Calculations on an In atom (neighbours O at 2.13, 2.13, 2.20 and 2.30 Å; H at 1.72 Å; nearest metal Zn at 3.19 Å; 1.72 Å from the defect) at interstitial H (charge -1; as H on metal; nearest metals In at 1.7 Å, Zn at 3.0 Å, Ga at 3.2 Å, Zn at 3.4 Å and Zn at 3.5 Å) in a-InGaZnO₄ (cooling rate 270 K/ps) with r²SCAN (remark: such values missed their lab check, which had only other elements; a learned potential made the glass; usually not the lowest form at this charge) yield a quadrupole coupling constant C_Q of ¹¹⁵In of -353 MHz and a η (EFG) of 0.83.